## Ru₃Cu₄ in No. 160
r2SCAN meta-GGA results
E_f: 0.19 eV atom⁻¹

## BaMoV₂O₈ in No. 164
BLYP results
remark: doubtful: it includes the strain energy of another functional's geometry
E_f: -2.59 eV atom⁻¹

## Pt₂NiTi₃ in No. 160
r²SCAN+rVV10 results
E_f: -0.41 eV atom⁻¹

## Hf2FeIn in P4/mmm
DFT-LDA results
remark: doubtful: it relaxed to a cell whose proportions differ from the given one's by over 8%
E_f: -0.30 eV atom⁻¹

## HgCd₂SSe₂ in No. 8
DFT-LDA results
E_f: -0.46 eV atom⁻¹

## NbWMn₂ in No. 225
HSE06 hybrid DFT results
remark: doubtful: it includes the strain energy of another functional's geometry
E_f: 0.72 eV atom⁻¹

## Co₃Pd in No. 194, FM
r2SCAN meta-GGA results
E_f: -0.01 eV atom⁻¹

## Pt₅O₈ in No. 216
r²SCAN+rVV10 results
E_f: -0.27 eV atom⁻¹

## CoRh6Ni in I4/mmm
r2SCAN meta-GGA results
remark: doubtful
E_f: 0.04 eV atom⁻¹

## vanadium(IV) sulfide (VS₂) in No. 166
DFT-LDA results
remark: doubtful: it includes the strain energy of another functional's geometry
E_f: -1.25 eV atom⁻¹

## Sc5RhAu4 in P4/mmm
PET-OMat-S (machine-learned potential) results
E_f: -0.85 eV atom⁻¹

## BaHSeI in No. 186
MS-B86bl results
E_f: -1.25 eV atom⁻¹